Calculated properties

[r2SCAN] amorphous InGaZnO4 with a low mass density of 5.53 g cm⁻³, In atom (bonded to 5 O; 3.87 Å from the defect) at an O vacancy with one H 2.2 Å away (charge -1; as H on metal; the missing O was bonded to 2 In and 1 Ga; the metals nearest to the vacant site are In at 1.4 Å, In at 1.9 Å, Ga at 2.9 Å, Zn at 3.0 Å and Ga at 3.1 Å) (remark: such values missed their lab check, which had only other elements; a learned potential made the glass; it may ionize in a larger cell; metals trap two of the electrons, and in HSE06 such forms are almost never as stable as charge +1): quadrupole coupling C_Q of ¹¹⁵In = -249 MHz, field-gradient asymmetry η = 0.51
[r2SCAN with half a core hole] amorphous multicomponent oxide with In, Ga and Zn cations in a mole ratio of 1:1:2, O atom (of a hydroxyl; neighbours Ga at 2.07 Å (which has 5 O), In at 2.12 Å (4 O); H at 0.979 Å; 0.98 Å from the defect) at interstitial H (charge +1; as a hydroxyl; nearest metals Ga at 2.5 Å, In at 2.6 Å, In at 2.7 Å, Ga at 2.9 Å and Zn at 3.0 Å), 1 eV broadening, energies calibrated against the measured ZnO peak (remark: not checked against measurements; a learned potential made the glass): peak cross-section of the O K-edge absorption (1st of 2 peaks) = 1.06 Mb, peak cross-section of the O K-edge absorption (2nd of 2 peaks) = 1.20 Mb
[LDA] bilayer of GaSe-type In2SSe (S-In-In-Se from the bottom) on GaSe-type In2SSe (Se-In-In-S from the bottom) sliding from AbbA BaaB to AbbA CbbC stacking, stacking listed bottom to top, anions in uppercase (remark: not checked against measurements; the LDA lacks long-range dispersion): interlayer binding energy (in AbbA CbbC stacking) = 10.06 meV/Å²
[r2SCAN+rVV10] a single Ag adatom on monolayer 1T-HfS2 (remark: may depend on the cell and k-mesh): distance to the nearest S atom (at its lowest site) = 2.56 Å, height above the clean surface's outermost atom (at its lowest site) = 1.43 Å, Bader charge (at its lowest site) = 0.54 e, magnitude of its Hirshfeld spin moment (at its lowest site) = 0.00 μB
[r2SCAN on HSE06 geometries] GaP, ruthenium substitutional on gallium (Ru_Ga), charge -1, spin 1, about C3v symmetry, nucleus: P with 4 Ga at 2.35 to 2.37 Å, 5.95 Å from the atom with the most spin, mean of 6 alike (remark: the ground state is unsure; the isotropic part lacks core polarization): isotropic ³¹P hyperfine coupling a = 42.2 MHz, axial ³¹P hyperfine coupling b (A∥ = a + 2b) = 3.77 MHz
[r2SCAN+rVV10] hydrogenated amorphous silicon-carbon alloy (a-SiC:H) with 42 at.% H (model composition Si40C44H60), reaction Si-C + CH3OH → Si-OCH3 + H-C of one molecule with one Si-C bond, saddle-point configuration, typical Si–C bond 1.89 Å, attacked Si with 4 C, leaving C bonded to 2 H and 2 Si, angles to the bond 105°, 107° and 115° (remark: the glass is a bond-switching model; the highest of 2 saddles; a higher saddle may lie on the way): distance from the attacked Si to the leaving C = 2.95 Å, distance from the attacked Si to the molecule's O = 2.30 Å, distance from the molecule's O to the transferred H = 2.51 Å, distance from the leaving C to the transferred H = 1.09 Å
[HSE06-D3(BJ)//r2SCAN+rVV10] H-covered diamond(111), reaction Cl(g) + H* → HCl(g) (abstraction by a radical) at a surface C atom, 0.88 nm² cell (remark: not checked against measurements; its electronic state is in doubt): adsorption energy before reaction (negative if bound) = -0.78 eV
[optB88-vdW on rev-vdW-DF2 geometries] bare RuAl(110) surface, ordered monolayer of the phosphonic acid C10H6F17O3P (R-PO(OH)2 → RPO3H* + ½ H2, R = 1H,1H,2H,2H-perfluorodecyl) (remark: not checked against measurements; r2SCAN+rVV10's magnetism here may be an artefact; a small difference, which magnifies errors): reaction energy per added molecule (on going from 2.28 to 2.66 per nm², negative if favourable) = -3.6 eV, reaction energy per added molecule (on going from 2.66 to 3.19 per nm², negative if favourable) = -3.8 eV
[rev-vdW-DF2//r2SCAN+rVV10] 6-fold site of α-AlF3(01-12), ligand transfer F* + AlCl(CH3)2 → CH3* + AlFCl(CH3), which hands CH3 to a top Al atom (originally bonded to 6 F; already with 1 CH3 in place of as many F), in-plane supercell area: 1.92 nm2 (remark: r2SCAN+rVV10 missed its lab check on barriers; a lower path may exist; the product has a lower form): overall barrier (largest rise from any state to a later one, desorption included) = 3.80 eV
[HISS] O vacancy with extra NH, near the a-Al2O3/a-InGaZnO4 interface, 6.4 Å from interface 1 on the amorphous InGaZnO4 side (remark: one site in one model; the defect moves or rebonds away from this site; a lower structure may be missing; the passivant doesn't stay bonded at the defect; includes a wider rearrangement of the stack; an unsure charge correction; its depth differs with its charge; not checked against measurements): binding energy (positive if bound) relative to a free NH radical (charge +2 before and after) = 1.66 eV, binding energy (positive if bound) relative to a free NH radical (Fermi level at the VBM of amorphous InGaZnO4) = 10.30 eV, binding energy (positive if bound) relative to a free NH radical (Fermi level at mid-gap of amorphous InGaZnO4) = 3.69 eV
[RPBE//r2SCAN+rVV10] amorphous SiO2 with a surface OH density of 4.1 nm⁻², reaction O-H* + O-Nb(OEt)4* → (O)2Nb(OEt)3* + EtOH (later ligand exchange; following O-H* + Nb(OEt)5 → O-Nb(OEt)4* + EtOH; the grafted Nb is bonded to one O and one OH of the surface), computational cell spanning 1.45 nm^2 (remark: not checked against measurements; one patch of a glass that a learned potential made): reaction energy (to the separated products) = -0.06 eV, reaction energy (to the separated products, at the best site found) = 0.15 eV, reaction energy (to the adsorbed products, before desorption) = -0.42 eV, desorption energy of the gaseous product = 0.36 eV
[r2SCAN+rVV10] pristine Si(001)(2×1), band of the antisymmetric C-H stretch of CH3 bonded to Si (2 modes per cell) at the reacting site after the step SiH3CH3(g) → SiH2CH3* + H* (at the two atoms of one dimer (bare Si and bare Ge)), slab model with a cell area of 2.4 nm² (remark: not checked against measurements; the product may have lower forms): infrared intensity (per cell, field normal to the surface) = 2.7 km/mol